First-principles data

r2SCAN on an unrelaxed geometry taken from a crystal predicts that gaseous Mo2O2Cl8 (from the crystal with space group P-1, 1 formula unit per primitive cell) has an energy of the S = 1 state relative to the S = 0 state of 134 kJ/mol, an energy of the S = 2 state relative to the S = 0 state of 268 kJ/mol and an energy of the S = 3 state relative to the S = 0 state of 637 kJ/mol.
r2SCAN on an unrelaxed geometry taken from a crystal gives gaseous Mn(CO)4(NO) (from the crystal with space group C2/c, 2 formula units per primitive cell) (remark: the crystal's bond lengths may be wrong, to judge by measurements) an energy of the S = 1 state relative to the S = 0 state of 162 kJ/mol and an energy of the S = 2 state relative to the S = 0 state of 392 kJ/mol.
r2SCAN on an unrelaxed geometry taken from a crystal gives gaseous Mo(C9H14Si)2 (C9H14Si has SMILES C[Si](C)(C)c1ccccc1) (from the crystal with space group P212121, 4 formula units per primitive cell, hypothetical packing copied from the Cr analogue) an energy of the S = 1 state relative to the S = 0 state of 151 kJ/mol.
r2SCAN on an unrelaxed geometry taken from a crystal gives gaseous Ti(C5Me5)(C7H15N2)(Me)2 (C7H15N2 has SMILES CCN=C[N-]C(C)(C)C) (from the crystal with space group P21/c, 4 formula units per primitive cell, hypothetical packing copied from the Zr analogue, an ordered model of a disordered crystal) an energy of the S = 1 state relative to the S = 0 state of 192 kJ/mol.
r2SCAN on an unrelaxed geometry taken from a crystal predicts that gaseous Ti(C5H4tBu)2Cl2 (from the crystal with space group P21, 2 formula units per primitive cell) has an energy of the S = 1 state relative to the S = 0 state of 215 kJ/mol.
r2SCAN on an unrelaxed geometry taken from a crystal gives gaseous Hf(C13H21)(C7H7) (C13H21 has SMILES CC(C)(C)c1cc[c-](C(C)(C)C)c1, C7H7 has SMILES C1=CC=C[CH-]C=C1) (from the crystal with space group P21/c, 4 formula units per primitive cell, hypothetical packing copied from the Zr analogue) an energy of the S = 1 state relative to the S = 0 state of 192 kJ/mol.
r2SCAN on an unrelaxed geometry taken from a crystal predicts that gaseous Pt(C9H5F5NO)2 (C9H5F5NO has SMILES [O-]C(=Cc1ccccn1)C(F)(F)C(F)(F)F) (from the crystal with space group P21/c, 2 formula units per primitive cell, hypothetical packing copied from the Pd analogue) has an energy of the S = 1 state relative to the S = 0 state of 223 kJ/mol.
r2SCAN on an unrelaxed geometry taken from a crystal gives gaseous Ti(C14H18Si2)(NEt2)2 (C14H18Si2 has SMILES C[Si]1(C)c2ccc[c-]2[Si](C)(C)c2ccc[c-]21) (from the crystal with space group P21/c, 4 formula units per primitive cell, hypothetical packing copied from the Zr analogue) an energy of the S = 1 state relative to the S = 0 state of 157 kJ/mol.